DFT results

Q: What does r2SCAN+rVV10 give for the etch step (*CH2)2(*O)SiF + HCl(g) → (*CH2)2SiClF + *OH (HCl breaking the Si-O back bond; CH2 in place of two of the site's O neighbours) on α-cristobalite SiO2(101) at a single-silanol coverage of 4.9 groups/nm² (lateral cell size: 1.63 nm²)?
A: The calculated gap of the thin slab with its surface states (before the step) is 6.29 eV and the calculated gap of the thin slab with its surface states (with the products adsorbed) is 6.57 eV.

Task: estimate the r2SCAN on r2SCAN+rVV10 geometries result for a Ta atom (bonded to 5 Cl, and to O of the surface) of intact adsorbed TaCl5 on p(2×2)-O/Ir(111) (0.25 ML, fcc hollow) (adsorption density 0.98 nm⁻²) (remark: at best metastable, as a reacted form is lower; a bond of the surface opens).
Answer: Bader charge of Ta (ground state) 2.54 e, Bader charge of Ta (with the core hole, counting its charge) 2.19 e and adsorbate's gain of Bader electrons with the core hole (which overstates the charge transfer) 0.97

Q: What does PBEsol give for wurtzite AlN doped with 8.33% B on the cation sites (film orientation (0001), -1% biaxial strain, Al44B4N48 simulation cell, one quasi-random structure) (remark: the same calculation in r2SCAN+rVV10 missed its lab check)?
A: The electromechanical coupling kt² is 4.5 %.

Q: What does optB88-vdW//rev-vdW-DF2 give for the elementary reaction chain-C6* → CCCC* + C2* on CoSi(100) (Co/Si termination) (chain-C6: a chain of bare carbon atoms) (remark: not checked against measurements)?
A: The reaction energy (each species adsorbed separately) is 0.69 eV.

Task: estimate the rev-vdW-DF2//PBE0-D3(BJ) result for the gas-phase reaction SiBr3I → SiBr2I + Br (remark: not checked against measurements).
Answer: reaction enthalpy at 298 K 338.2 kJ/mol

Q: What does G0W0@r2SCAN + r2SCAN relaxation energies give for Hf on C's site in 3C-SiC (F-43m) (remark: spin-orbit coupling matters here, and is left out; less sure for a partly filled d or f shell; a charge may not be stable; an unsure finite-size correction; not converged with the cell's size; not checked against measurements)?
A: The transition level above valence band (+4/+3) is 0.05 eV.

Q: What does r2SCAN+rVV10//rev-vdW-DF2 give for the bond scission of adsorbed CHNH2 that gives NH2* and CH* on the Al-terminated (110) surface of Al3Ti (remark: the same calculation in rev-vdW-DF2 missed its lab check)?
A: The activation barrier from the adsorbed reactant is 0.61 eV.

Q: What does harmonic transition-state theory on r2SCAN+rVV10//rev-vdW-DF2 give for CH3CO(ads) → CH3(ads) + CO(ads) on Mo(321) (remark: the same calculation in rev-vdW-DF2 missed its lab check on barriers)?
A: The log10 of the forward rate constant in s⁻¹ (200 °C) is -0.4, the log10 of the forward rate constant in s⁻¹ (300 °C) is 2.0, the log10 of the forward rate constant in s⁻¹ (400 °C) is 3.8 and the log10 of the backward rate constant in s⁻¹ (300 °C, per site at unit coverages) is -3.8.

Q: What does r2SCAN+rVV10 give for the reaction O-H* + Hf(NMe2)4 → O-Hf(NMe2)3* + HNMe2 (Hf(NMe2)4 = tetrakis(dimethylamido)hafnium) at a full inhibitor layer of 1,2,4-triazole (bound by triazole + OH* → C2H2N3* + H2O; 4.2 per nm²), less one molecule per cell, on OH-terminated amorphous HfO2 (6.7 OH nm⁻²) (1.19 nm² periodic slab model) (remark: one patch of a glass that a learned potential made)?
A: The reacting H-N distance at the transition state is 1.53 Å, the reacting Hf-O distance at the transition state is 2.20 Å, the reacting O-H distance at the transition state (shortest of 3) is 1.11 Å, the reacting O-H distance at the transition state (longest of 3) is 1.22 Å and the reacting Hf-N distance at the transition state is 2.20 Å.

Q: What does r2SCAN ΔSCF give for In-Ga-Zn oxide (amorphous, 3:1:2 metal atomic ratio) (defect-free, melt-quenched sample 1) (remark: such values missed their lab check; a learned potential made the glass)?
A: The change in the mean binding-energy difference O 1s less In 3d (relative to crystalline In2O3) is -0.04 eV, the change in the mean binding-energy difference O 1s less Ga 2p (relative to crystalline β-Ga2O3) is -0.44 eV and the change in the mean binding-energy difference O 1s less Zn 2p (relative to crystalline ZnO) is -0.46 eV.

Q: What does B2GP-PLYP-D3(BJ)//ωB97X-D3(BJ) give for gaseous Ti(NEt2)⁻ (triplet, anion of: (diethylamido)titanium) (remark: the singlet is spin-contaminated, so the true gap is probably about twice this)?
A: The electronic energy of the singlet relative to the triplet is 0.60 eV.

Q: What does rev-vdW-DF2 give for solid C9H18N3O6Sb (SMILES CN(C)C(=O)[O][Sb]([O]C(=O)N(C)C)[O]C(=O)N(C)C) (molecular crystal, SG P21/c, 4 f.u./primitive cell)?
A: The mean Sb-O bond length is 2.102 Å, the shortest intermolecular Sb-O contact is 2.63 Å, the shortest intermolecular Sb-C contact is 3.37 Å and the shortest intermolecular O-H contact is 2.36 Å.

Task: estimate the RPBE//rev-vdW-DF2 result for an adlayer of atomic F on Co(0001) (0.85 nm² cell) (remark: not checked against measurements; at best metastable in rev-vdW-DF2; may be far too high, as forms that rebuild the surface were set aside).
Answer: mean formation energy per adsorbate (21.2 per nm², against F2(g)) -1.17 eV

Task: estimate the transition-state theory on r2SCAN+rVV10 result for the reaction SiCl2(g) + Cl* → SiCl3* (insertion in a surface bond) at a surface Ge atom next to Si on chlorine-terminated Si(001)-2×1 surface (2.36 nm² simulation cell) (remark: not checked against measurements).
Answer: log10 of the rate of crossing the barrier in s⁻¹ (from the gas at 1 Torr, per free site, 400 °C) 1.4, log10 of the rate of crossing the barrier in s⁻¹ (from the gas at 1 Torr, per free site, 600 °C) 1.4, log10 of the rate of crossing the barrier in s⁻¹ (from the gas at 1 Torr, per free site, 800 °C) 1.5, log10 of the rate of crossing the barrier in s⁻¹ (from the gas at 1 Torr, per free site, 1000 °C) 1.5, log10 of the rate constant of crossing the barrier in s⁻¹ (from the adsorbed state, 400 °C) 10.2 and log10 of the rate constant of crossing the barrier in s⁻¹ (from the adsorbed state, 600 °C) 10.6

Q: What does ωB97M-V/SMD//B3LYP-D4 give for the aqueous cleavage of the Si-O bond of Si(OSiH3)F2-OSiH3 (a cluster model of SiO2) by NH3 (3 further explicit waters, etchant at 1 mol/L, associative path) (remark: this method missed its lab check)?
A: The electronic energy of the third intermediate relative to the separated reactants (adduct) is -47.9 kJ/mol, the electronic energy of the fourth transition state relative to the separated reactants (Si-O breaks) is -36.2 kJ/mol and the electronic energy of the product complex relative to the separated reactants is -59.0 kJ/mol.

Q: What does HSE06-D3(BJ)//r2SCAN+rVV10 give for the etch step (*Si)SiHCl2 → *SiH + SiCl2(g) (SiCl2 leaving) on Si(111), with one H on each top Si atom (1.15 nm² cell) (remark: its k-points omit Γ, so the gap may be too wide)?
A: The calculated gap of the thin slab with its surface states (before the step) is 1.85 eV, the highest occupied level of the slab (before the step, relative to vacuum) is -5.57 eV, the lowest unoccupied level of the slab (before the step, relative to vacuum) is -3.72 eV, the calculated gap of the thin slab with its surface states (at the transition state) is 1.82 eV, the calculated gap of the thin slab with its surface states (after the step, with any gaseous product gone) is 1.85 eV and the highest occupied level of the slab (after the step, with any gaseous product gone, relative to vacuum) is -5.27 eV.